We ran HSE06 on r²SCAN+rVV10 geometries on layered hexagonal (held flat) AlN with Zn on 8.33% of the cation sites and Ti on 8.33% of the cation sites (clamped to the wurtzite phase's (0001) plane at 0% biaxial strain, one quasi-random Al40Zn4Ti4N48 cell) (remark: this method missed its lab check) and found that its calculated band gap (counting any defect levels) is 2.33 eV.
We ran LAK on r²SCAN geometries on InSb (F-43m) with Mg replacing 3.12% of the In atoms (4.5×10²⁰ cm⁻³) (periodic impurity array (q = 0), undoped r2SCAN+rVV10 latt. params., w/o SOC) (remark: not checked against measurements) and found that its shift of the valence band edge on doping (aligned at the host's cores) is 0.031 eV, its spectral weight kept by the valence band edge is 99 %, its share of the valence band edge on Mg is 0.2 %, its shift of the conduction band edge on doping (aligned at the host's cores) is 0.085 eV, its spectral weight kept by the conduction band edge is 96 % and its share of the conduction band edge on Mg is 0.3 %.
When an O atom (bonded to 2 Ga and 1 Zn; 3.00 Å from the defect) at an O vacancy (charge 0; the missing O was bonded to 2 Ga and 1 Zn; nearest metals Ga at 1.4 Å, Ga at 1.7 Å, Zn at 2.1 Å, Ga at 3.5 Å and Ga at 3.8 Å) in amorphous Ga-Zn oxide (Ga:Zn = 2:1) is calculated with LAK on r²SCAN geometries (remark: such values missed their lab check; a learned potential made the glass), the quadrupole coupling C_Q of ¹⁷O is 4.82 MHz.
We ran PBEsol ΔSCF on r²SCAN+rVV10 geometries on a Cl atom (bonded to Zn of the surface) of reacted AlCl3 (split into AlCl2 (on O and Zn) and Cl (on Zn)) on (0001)-oriented wurtzite-phase ZnO, surface-hydroxylated to 5.6 bridging OH groups/nm² (adsorbed at an areal density of 0.92/nm²) (remark: its lab check passed, but had no case like this; the slab has an unscreened polarization field; the slab's own field lowers the top's lines by roughly 0.2 eV against the substrate's; other products may be lower) and found that its core-level Cl 2p3/2 binding energy (from the vacuum level of the adsorbate-free surface, calibrated to one measured line) is 201.60 eV.
We ran ωB97M-V//ωB97X-D3(BJ) on the gas-phase conversion of In(CH<sub>3</sub>)<sub>2</sub>I to In(CH<sub>3</sub>)I<sub>2</sub> via protonolysis by HI with release of CH<sub>4</sub> and found that its Eckart tunneling factor at the highest transition state (100 °C) is 1.9, its Eckart tunneling factor at the highest transition state (200 °C) is 1.5, its Eckart tunneling factor at the highest transition state (300 °C) is 1.3 and its Eckart tunneling factor at the highest transition state (400 °C) is 1.2.
We ran r²SCAN-D4/SMD//B3LYP-D4 on Si–Br bond scission by HF<sub>2</sub>⁻(aq) in the Si(SiH<sub>3</sub>)<sub>3</sub>–Br cluster representing a halogen-etched Si surface (4 additional explicit H₂O, etchant at 1 mol L⁻¹, associative reaction path) (remark: this method missed its lab check; no saddle was found, so a constrained structure stands in for it; in ωB97M-V/SMD it lies below a neighboring minimum, so is no barrier from that side) and found that its Gibbs energy of the first transition state relative to the separated reactants (Si-F forms, 25 °C) is 23.2 kJ/mol.
When the gas-phase ion-pair formation e⁻ + Bi(NMe2)2 → Bi(NMe2)⁻ + NMe2⁺ (rearranged) + e⁻ is calculated with CCSD(T)//ωB97X-D3(BJ) (remark: not checked against measurements), the thermochemical threshold energy at 0 K is 6.10 eV.
We ran RPBE//rev-vdW-DF2 on the reaction Ti(CH3)2Cp2* + H* → Ti(CH3)Cp2* + CH4* on Si/Ti-terminated C54-TiSi2(131) (axes a < b < c) (remark: only an estimate, as no saddle converged) and found that its activation barrier from the separately adsorbed reactants is 0.61 eV.
We ran binary-encounter-Bethe (BEB) theory on G0W0 levels//ωB97X-D3(BJ) on gaseous MoOCl3 (name: trichlorooxomolybdenum) (remark: not checked against measurements) and found that its total electron-impact ionization cross section at 10 eV is 0.0492 Å², its total electron-impact ionization cross section at 12 eV is 0.185 Å², its total electron-impact ionization cross section at 15 eV is 1.81 Å², its total electron-impact ionization cross section at 20 eV is 5.66 Å², its total electron-impact ionization cross section at 30 eV is 10.7 Å² and its total electron-impact ionization cross section at 50 eV is 14.8 Å².
We ran LDA on vacancy-compensated, anion-doped Pca2₁ HfO<sub>2</sub> with N on 3.12% of anion sites and 1.56% of O sites empty ((111) orientation, -2% equibiaxial strain, Hf<sub>32</sub>O<sub>61</sub>N<sub>2</sub> simulation cell, homogeneous P reversal via polar/spacer layer role exchange) (remark: not checked against measurements) and found that its switching barrier is 74.4 meV per formula unit, its energy of the reversed state relative to the start, with the dopants left in place is 41.4 meV per formula unit and its spontaneous polarization (half the charge switched along c) is 57.9 μC/cm².
We ran rev-vdW-DF2 on a single Ga-for-Si substitution in the terminating Si plane of ZrSi<sub>2</sub>(021) (cell axes ordered c < a < b) (remark: this method missed its lab check on pure metals) and found that its substitution energy (Ga taken from gaseous GaH3 minus 3/2 H2, Si returned to solid Si) is -1.39 eV and its segregation energy (from the like site 5.6 Å deep, negative if this site is favored) is -0.16 eV.
We ran r²SCAN+rVV10//rev-vdW-DF2 on the reaction Cu(hfac)2(g) + [AlCl3]2(g) + 21/2 H2(g) → CuAl(s) + Al(hfac)Cl2(g) + CH3CCH(g) + C2H4(g) + 4 HCl(g) + 2 H2O(g) + 6 HF(g) (hfac: hexafluoroacetylacetonate) (remark: this method missed its lab check, putting depositions too far uphill) and found that its electronic reaction energy is -0.41 eV, its reaction free energy with each gas at 1 bar (200 °C) is -2.26 eV, its reaction free energy with each gas at 1 bar (300 °C) is -2.87 eV and its reaction free energy with each gas at 1 bar (400 °C) is -3.45 eV.
We ran DD-r²SCAN on Au on Zn's site in zinc-blende ZnS (F-43m) (in its lowest form at each charge) (remark: the spin is unsure; not checked against measurements) and found that its transition level above valence band (+1/0) is 0.44 eV, its pressure coefficient of the transition level's height above the valence band (+1/0) is -12 meV/GPa and its pressure coefficient of the transition level's depth below the conduction band (+1/0) is 74 meV/GPa.
We ran ωB97X-D3(BJ) on the gas-phase protolysis W(CH3)4(NH2)2 + NH3 → W(CH3)3(NH2)3 + CH4 and found that its W-C distance (reacting bond in the first reactant) is 2.14 Å, its W-C Mayer bond order (reacting bond in the first reactant) is 1.08, its Hirshfeld charge on the W in the first reactant is 0.66 e, its H-N distance (reacting bond in the second reactant) is 1.01 Å and its H-N Mayer bond order (reacting bond in the second reactant) is 1.00.
We ran LAK on r²SCAN geometries on a Zn atom (with a share of the trapped electrons; neighbours O at 1.93, 2.05 and 2.25 Å; nearest metal Zn at 2.44 Å; 1.53 Å from the defect) at an O vacancy (charge 0; the missing O was bonded to 1 In and 3 Zn; nearest metals Zn at 1.5 Å, Zn at 2.0 Å, Zn at 2.4 Å, In at 2.5 Å and Zn at 3.1 Å) in amorphous In-Zn oxide (In:Zn = 1:5) (remark: such values missed their lab check; a learned potential made the glass; the sign means little, as η is near 1) and found that its quadrupole coupling C_Q of ⁶⁷Zn is 23.7 MHz and its field-gradient asymmetry η is 0.99.
When thermal ALD of HfSi on Si-terminated HfSi(210) (axes b < c < a) from Hf(CH3O)(MeCp)2(CH3), then SiH4 (doses: 10 Pa for 2 s then 100 Pa for 10 s, with 5 s purges) is calculated with a mean-field microkinetic model on optB88-vdW//rev-vdW-DF2 (worse than guessing on published processes) (remark: this model missed its lab check; the model has no sink for the precursor's carbon, so any that stays limits growth; no growth of HfSi, with solid SiC favoured; that may be false, as this functional puts deposition too far uphill), the net Hf growth per cycle (100 °C) is 0.00 atoms/nm², the net Si growth per cycle (100 °C) is 0.00 atoms/nm², the net Hf growth per cycle (200 °C) is 0.00 atoms/nm², the net Si growth per cycle (200 °C) is 0.00 atoms/nm², the net Hf growth per cycle (300 °C) is 0.00 atoms/nm² and the net Si growth per cycle (300 °C) is 0.00 atoms/nm².
When Be replacing Si (Be<sub>Si</sub>) in 3C-SiC (F-43m, No. 216) (spin magnetic moments of 1 and 0 μB in charge states -1 and -2, respectively) is calculated with r²SCAN + one-dimensional multiphonon theory with HSE06 coupling (remark: from an extrapolated curve; other routes probably dominate; near or past the s-wave limit, so it only shows fast capture; such values missed their lab check badly, and real capture can be far faster), the direct multiphonon capture cross-section at 300 K (hole capture at charge -2) is 1.2e-13 cm².
When the gas-phase dissociative electron attachment e⁻ + BMe2(NiPr2) → BMe2 + NiPr2⁻ is calculated with B2GP-PLYP-D3(BJ)//ωB97X-D3(BJ) (remark: not checked against measurements), the thermochemical threshold energy at 0 K is 4.32 eV.
We ran r²SCAN on r²SCAN+rVV10 geometries on a C atom (in C5HF6O2; bonded to 3 F and C; C-F 1.33 to 1.37 Å, C-C 1.54 Å) of reacted hexafluoroacetylacetone (enol) (split into C5HF6O2 (on In) and H (on O)) on (111) facet of In<sub>2</sub>O<sub>3</sub> in the bixbyite structure, hydroxylated to 3.4 bridging OH per nm² (adsorbed at an areal density of 0.56/nm²) (remark: other products may be lower) and found that its Bader charge of C (ground state) is 1.82 e.
We ran r²SCAN+rVV10//rev-vdW-DF2 on Ta((CH3)3CN)(HN(CH3)2)(NH) adsorbed on N-terminated ε-TaN(10-11) (remark: the same calculation in rev-vdW-DF2 missed its lab check) and found that its formation energy (against Ta(s), CH4(g), NH3(g) and H2(g)) is 0.19 eV.
We ran LDA on ZrO<sub>2</sub> (polar orthorhombic Pca2₁) doped with Ga on 6.25% of the cation sublattice and charge-balanced by vacancies on 1.56% of O sites ((001) film, +3% biaxial strain, Zr<sub>30</sub>Ga<sub>2</sub>O<sub>63</sub> SQS cell, homogeneous polarization switching via Pbcm with O crossing the cation planes) (remark: the same calculation in r2SCAN+rVV10 missed its lab check; the polar phase is strongly distorted; real films switch at far lower fields) and found that its intrinsic coercive field from the path's steepest slope (forward) is 15.7 MV/cm and its intrinsic coercive field from the path's steepest slope (backward) is 14.4 MV/cm.
We ran transition-state theory on ωB97M-V//r²SCAN+rVV10 on the ligand transfer O* + SO2Cl2 → O-SO2Cl* + Cl*, which hands Cl to a top Sc atom (originally bonded to 5 O) on pristine bixbyite Sc<sub>2</sub>O<sub>3</sub>(111) surface (A = 1.67 nm² per surface cell) (remark: not checked against measurements; the ligand ends on another atom) and found that its log10 of the rate of crossing the barrier in s⁻¹ (from the gas at 1 Torr, per free site, 150 °C) is 1.7, its log10 of the rate of crossing the barrier in s⁻¹ (from the gas at 1 Torr, per free site, 250 °C) is 1.4, its log10 of the rate of crossing the barrier in s⁻¹ (from the gas at 1 Torr, per free site, 350 °C) is 1.2, its log10 of the rate constant of crossing the barrier in s⁻¹ (from the adsorbed state, 150 °C) is 2.2, its log10 of the rate constant of crossing the barrier in s⁻¹ (from the adsorbed state, 250 °C) is 4.1 and its log10 of the rate constant of crossing the barrier in s⁻¹ (from the adsorbed state, 350 °C) is 5.4.
When one additional He atom incorporated in an amorphous Ta<sub>2</sub>N matrix (mean over cells, most stable site half filled in equilibrium with ideal He gas) is calculated with RPBE on rescaled r²SCAN geometries (remark: not checked against measurements; a cell of the glass isn't fully settled; a most stable site has a host atom moved to another place, and a lower one may have been missed; a learned potential made the glass), the log10 of the gas pressure in bar (25 °C) is 29.7, the log10 of the gas pressure in bar (100 °C) is 24.9 and the log10 of the gas pressure in bar (400 °C) is 16.5.
We ran r²SCAN with semicore states on an O atom (bonded to 2 In, 1 Ga and 1 Zn at 1.94 to 2.30 Å) in amorphous multicomponent oxide with In, Ga and Zn cations in a mole ratio of 1:2:1 (quenched sample no. 8, free of defects) (remark: such values missed their lab check; a learned potential made the glass) and found that its quadrupole coupling C_Q of ¹⁷O is -1.77 MHz.
When an Al atom (bonded to 3 H and N, and to 3 Ru of the surface) of intact adsorbed AlH3(NMe3) on Ru(0001), with a full layer of H in fcc hollows (coverage 0.99 per nm²) is calculated with PBEsol ΔSCF on r²SCAN+rVV10 geometries (remark: its lab check passed, but had no case like this; its calibration, in a metal, may not carry over), the core-level Al 2p3/2 binding energy (from the Fermi level, calibrated to one measured line) is 73.07 eV.
We ran binary-encounter-Bethe (BEB) theory on G0W0 levels//ωB97X-D3(BJ) on gaseous Zn(NMe2)2 (name: bis(dimethylamido)zinc) (remark: not checked against measurements) and found that its electron energy at the peak of the ionization cross section is 78 eV.
When a N3≡Ga• dangling bond near the SiO<sub>2</sub>/Al<sub>0.25</sub>Ga<sub>0.75</sub>N polar-face interfaces (0.6 Å into the Al0.25Ga0.75N from interface 1, the metal face, (0001), of Al0.25Ga0.75N against SiO2, total charge 0, reaction: among the atoms of Ga-H + HF, a step that breaks Ga-H and O-H and forms Al-F, Ga-O, Ga-O and H-H) is calculated with r2SCAN (remark: one path at one site in one model; may include a change elsewhere in the stack; not checked against measurements), the energy of the initial state relative to the neutral passivated site alone and HF in the gas is -1.26 eV and the energy of the final state relative to the neutral passivated site alone and HF in the gas is -0.77 eV.
When an O vacancy with added H near the interface of amorphous La2O3 on amorphous SiO2 (6.1 Å into the amorphous La2O3 from interface 1) is calculated with HSE06 (remark: one site in one model; a nearby site is lower; a lower state of another sort isn't counted; a lower structure may be missing; the passivant doesn't stay bonded at the defect; its depth differs with its charge; not checked against measurements), the binding energy (positive if bound) relative to a free H atom (charge +2 before and after) is 2.59 eV, the binding energy (positive if bound) relative to a free H atom (Fermi level at the VBM of amorphous La2O3) is 5.96 eV and the binding energy (positive if bound) relative to a free H atom (Fermi level at mid-gap of amorphous La2O3) is 3.60 eV.
When the aqueous cleavage of the Y-O bond of Y(OH)2(H2O)-OY(OH)2(H2O) (a cluster model of Y2O3) by HCl (3 further explicit waters, etchant at 1 mol/L, its parts already together, an alternative to the lowest path found, a path on which the metal first binds the new group) is calculated with PBE0-D3(BJ)/SMD//B3LYP-D4 (remark: this method missed its lab check; the metal has fewer neighbors than in many solids, so may react far more easily than its film; the metal may hold too few waters; ωB97M-V's barriers on metals are below measured ones; forms with a further bridge, which can be much lower, were left out), the Gibbs energy barrier at 25 °C (largest rise from the reactants or any minimum reached first) is 50.1 kJ/mol.
When the band of the Ge-H stretch of GeH bonded to Ge and two Si (one mode per cell) at the reacting site before the step Si-H* + Hf(NEtMe)4 → Si-Hf(NEtMe)3* + HNEtMe on H-passivated Si<sub>0.5</sub>Ge<sub>0.5</sub>(100)-2×1 surface with one H atom per dimer atom (A<sub>cell</sub> = 1.2 nm²) is calculated with r²SCAN+rVV10 (remark: one random arrangement of the alloy), the harmonic wavenumber is 2064 cm-1, the anharmonic wavenumber (Morse estimate) is 1983 cm-1 and the harmonic wavenumber with D in place of H is 1469 cm-1.
When a free-standing 1.8 nm thick (100) film of HfN (Fm-3m, No. 225) (thickness of 8 atomic planes) is calculated with PBEsol on rescaled r²SCAN geometries (remark: this method missed its lab check on elements' work functions), the work function is 2.33 eV.
When I migration by the interstitial mechanism in TiSi (Pnma) (at rest I takes a site of Si and pushes that atom out) is calculated with r²SCAN+rVV10 on rescaled r²SCAN geometries (remark: not checked against measurements; the lowest interstitial has a host atom off its site, which may take a high barrier to reach; in the undisturbed crystal it would dissolve less, bind to vacancies much more strongly and perhaps move faster; the small cell strains the interstitial, raising its energy; the small cell strains the saddle, raising its energy), the migration barrier for diffusion along [100] (without zero-point energy) is 2.13 eV and the migration barrier for diffusion along [100] (with zero-point energy from r2SCAN) is 2.12 eV.